Ta substituting on the Al site at the (211) twin interface in the θ phase CuAl2 (solute swapped for an Al atom 0.9 Å from the plane of the boundary, one per 0.74 nm² of boundary area) was studied in DFT-r2SCAN (remark: not checked against measurements), where its segregation energy from a substitutional site in bulk CuAl2 (negative if bound) equals -0.21 eV.
Ni on the Al site at the CSL interface between Al-terminated θ-CuAl2(001) and O-terminated α-quartz SiO2(0001) (most open Al site substituted (one solute per 1.08 nm²), 3:5 commensurate cells, misorientation 15°, SiO2 strains 3.5% and -0.4%) was studied in DFT-r2SCAN (remark: not checked against measurements; an idealized interface, with no sites tried inside the SiO2; the partner has distorted; may depend strongly on the coverage), where its segregation energy from a substitutional site in bulk CuAl2 (negative if bound) equals 0.10 eV.
Within DFT-PBEsol, W substituting for Al at the coincidence interface of Al-terminated θ-CuAl2(001) with Ta-terminated WC-type TaN(0001) (one solute atom per 1.08 nm², matched at 3:15 surface cells, rotated by 15°, TaN strained by 0.1% and -3.7%) (remark: not checked against measurements; an idealized interface, with no sites tried inside the TaN) is found to have a segregation energy from a substitutional site in bulk CuAl2 (negative if bound) (most stable site) of -0.85 eV.